SiH2F(ads) → SiH2(ads) + F(ads) on the Rh(211) surface was studied in optB88-vdW//rev-vdW-DF2 (remark: the same calculation in rev-vdW-DF2 missed its lab check; a bond is so stretched that an adsorbate may be little more than its pieces; only an estimate, as no saddle converged), where its Ea from the adsorbed reactant equals 1.17 eV.
the reaction Al(N(CH3)2)(CH3)* → Al(N(CH3)2)* + CH3* on Mo(321) was studied in r2SCAN+rVV10//rev-vdW-DF2 (remark: the same calculation in rev-vdW-DF2 missed its lab check), where its Ea from the adsorbed reactant equals 0.11 eV.
Within RPBE//rev-vdW-DF2, the reaction CpH* → (Cp)* + H* on Ru(10-11) is found to have an Ea from the adsorbed reactant of 0.33 eV and an Ea,app (from the gas-phase reactant) of -0.74 eV.
Ir(CH2CHCH2)3(ads) → Ir(CH2CHCH2)2(CH2CCH2)(ads) + H(ads) on the Ir(111) surface was studied in RPBE//rev-vdW-DF2 (remark: the reactant is unbound in this method, so this means little), where its Ea from the adsorbed reactant equals 0.38 eV.
Ni–CH3CH(CH3)NC(CH2)NCH(CH3)CH3 bond cleavage, Ni(CH3CH(CH3)NC(CH2)NCH(CH3)CH3)* → Ni* + CH3CH(CH3)NC(CH2)NCH(CH3)CH3*, on Ni/Si-terminated NiSi (111) was studied in RPBE//rev-vdW-DF2, where its Ea from the adsorbed reactant equals 0.65 eV.
Within rev-vdW-DF2, dissociation of adsorbed CH3C(CH3)NCHC into CH3C(CH2)NCHC* and H* on Si-terminated NiSi2(111) (remark: this method missed its lab check) is found to have an Ea from the adsorbed reactant of 0.57 eV.
Within r2SCAN+rVV10//rev-vdW-DF2, the transfer of one N(CH3)2 group from adsorbed Ta(N(CH3)2)3 to the Al-terminated Al3Ta(110) surface to leave adsorbed Ta(N(CH3)2)2 (remark: the same calculation in rev-vdW-DF2 missed its lab check) is found to have an Ea from the adsorbed reactant of 1.11 eV.
Within RPBE//rev-vdW-DF2, the reaction Mo((CH3)3CNH)((CH3)3CN)(NH3)* → Mo((CH3)3CNH2)((CH3)3CN)(NH2)* on Mo/N-terminated β-Mo2N(001) (remark: the program warned about an electronic state; further bonds break past the saddle) is found to have an Ea from the adsorbed reactant of 1.20 eV.
the reaction chain-C6* → CCCCC* + C* on Si-terminated tetragonal MoSi2(112) (chain-C6: a chain of bare carbon atoms) was studied in optB88-vdW//rev-vdW-DF2 (remark: the same calculation in rev-vdW-DF2 missed its lab check; the surface itself rearranges; only an estimate, as no saddle converged), where its Ea from the adsorbed reactant equals 1.82 eV.
scission of SiH3Cl* into SiH2Cl* and H* on the (100) face of the δ phase of Ni2Si terminated by Ni (axes b < a < c) was studied in rev-vdW-DF2 (remark: this method missed its lab check; it probably has a faster way to split), where its Ea from the adsorbed reactant equals 0.04 eV and its Ea,app (from the gas-phase reactant) equals -1.80 eV.
the step Al(Me-amd)(CH3)_ad → Al(Me-amd)_ad + CH3_ad on the Al/Co-terminated CoAl(110) slab (Me-amd: N,N'-dimethylacetamidinate) was studied in rev-vdW-DF2 (remark: this method missed its lab check), where its Ea from the adsorbed reactant equals 0.17 eV.
Within RPBE//rev-vdW-DF2, dissociation of adsorbed CH2NH into CHNH* and H* on Si-terminated TaSi2(10-12) (remark: the surface itself rearranges) is found to have an Ea from the adsorbed reactant of 0.92 eV.
the reaction Al(N(CH3)2)3F* → Al(N(CH3)2)2F* + N(CH3)2* on Al/Ir-terminated IrAl(110) was studied in optB88-vdW//rev-vdW-DF2 (remark: the same calculation in rev-vdW-DF2 missed its lab check), where its Ea from the adsorbed reactant equals 0.36 eV.
Within RPBE//rev-vdW-DF2, Al(CH3CH(CH2)CH3)I* and I* formation from Al(CH3CH(CH2)CH3)I2* on the Al3Sc(111) surface terminated by aluminum and scandium is found to have an Ea from the adsorbed reactant of 0.10 eV and an Ea,app (from the gas-phase reactant) of -0.87 eV.
the reaction CCHCHO* → CCHCO* + H* on Cu(111) was studied in r2SCAN+rVV10//rev-vdW-DF2 (remark: the same calculation in rev-vdW-DF2 missed its lab check), where its Ea from the adsorbed reactant equals 1.10 eV.
the transfer of one N(CH3)2 group from adsorbed Nb(N(CH3)2)4 to the Si-terminated NbSi2(10-12) surface to leave adsorbed Nb(N(CH3)2)3 was studied in r2SCAN+rVV10//rev-vdW-DF2 (remark: the same calculation in rev-vdW-DF2 missed its lab check), where its Ea from the adsorbed reactant equals 0.35 eV.